First-principles data

r2SCAN+rVV10 predicts that SiMe2(NMe2)2 adsorbed on Ru(0001), with a quarter layer of O in hcp hollows (2×2) (coverage 0.99 per nm², intact) has a deformation energy of the surface of 0.02 eV, a deformation energy of the adsorbate of 0.36 eV, an interaction energy of the deformed adsorbate and surface of -1.90 eV and a nonlocal dispersion term of the adsorption energy of -0.80 eV. r2SCAN+rVV10 predicts that a C atom (in C5H5; bonded to H and 2 C, and to Si of the surface) of reacted MgCp2 (split into C5H5Mg (on O) and C5H5 (on Si)) on dried amorphous SiO2, with strained, exposed Si and 1.4 free OH per nm² (coverage 0.69 per nm²) (remark: one small patch, and a learned potential made the glass; the surface is metastable, as it has a lower form; other products may be lower) has a bond length C-H of 1.10 Å, a bond length C-C of 1.48 Å, a bond length C-Si (to the surface) of 1.87 Å and a height above the adsorbate-free surface's top heavy atom of 0.1 Å. rev-vdW-DF2//r2SCAN+rVV10 gives MoCl5 adsorbed on a full inhibitor layer of benzotriazole (bound by benzotriazole + NH2* → C6H4N3* + NH3; 3.4 per nm²), less one molecule per cell, on a-Si3N4 surface bearing 4.3 NH2 groups and 4.3 NH groups per nm² (1.16 nm² cell) (remark: not checked against measurements; one patch of a glass that a learned potential made; the slab has a lower form) a molecular adsorption energy (negative if bound) of -1.07 eV. r2SCAN meta-GGA predicts that Ge (Fd-3m) with As on 1.56% of the Ge sites (6.8×10²⁰ cm⁻³) (periodic array of neutral dopants, at the undoped r2SCAN lattice, no spin-orbit coupling, conduction band edge taken at L) (remark: not checked against measurements) has a Fermi level above the conduction band edge (undoped host with as many electrons in rigid bands) of 0.409 eV and a density of states at the Fermi level (undoped host with as many electrons in rigid bands) of 4.4e+21 per eV per cm³. DFT (PBEsol) gives Li2In (Cmcm) (r2SCAN structure, axes c < a < b) a ballistic conductance per area (across the (001) plane) of 0.577 ×10¹⁵ S/m², a ballistic conductance per area (across the (100) plane) of 0.471 ×10¹⁵ S/m², a ballistic conductance per area (across the (010) plane) of 0.369 ×10¹⁵ S/m², a ballistic conductance per area (across the (110) plane) of 0.466 ×10¹⁵ S/m², a ballistic conductance per area (across the (101) plane) of 0.515 ×10¹⁵ S/m² and a ballistic conductance per area (across the (011) plane) of 0.563 ×10¹⁵ S/m². DFT (PBEsol) predicts that B at the Σ3 (111)[1-10] symmetric tilt grain boundary in fcc Cu (one solute atom per 0.66 nm²) (remark: the same calculation in r2SCAN missed its lab check) has a segregation energy from an interstitial site in bulk Cu (negative if bound) (most stable site) of 0.00 eV. HSE06 on r2SCAN geometries predicts that an In atom (neighbours O at 2.07, 2.11, 2.12 and 2.13 Å; H at 1.89 Å; nearest metal In at 3.25 Å; 1.89 Å from the defect) at an O vacancy holding one H (charge +1; as H on metal; the missing O was bonded to 3 In and 1 Zn; nearest metals In at 2.1 Å, In at 2.3 Å, Zn at 2.4 Å, In at 2.7 Å and Zn at 3.1 Å) in amorphous oxide with a metal composition of In:Ga:Zn = 4:2:3 (remark: such values missed their lab check, which had only other elements; a learned potential made the glass) has a quadrupole coupling C_Q of ¹¹⁵In of -233 MHz and a field-gradient asymmetry η of 0.84. RPBE//rev-vdW-DF2 gives the reaction Mo(C6H6)2* → Mo(cyclo[CCHCHCHCHCH])(C6H6)* + H* on Mo(111) (remark: the reactant is unbound in this method, so this means little) an activation barrier from the adsorbed reactant of 0.63 eV.